Simulation summary

According to r²SCAN+U, Ni4CaO8 (R-3m) has a net magnetic moment μ of 0.0 Bohr magnetons per atom.

At the DFT-r2SCAN level, RhSr2O4 (I41/acd) shows a net magnetic moment μ of 0.1 Bohr magnetons per atom.

According to r²SCAN+U+rVV10, WCsH2Cl8 (P-1) has a net magnetic moment μ of 0.0 Bohr magnetons per atom.

According to DFT-r2SCAN, V3Te4 (C2/m) has a net magnetic moment μ of 1.0 Bohr magnetons per atom.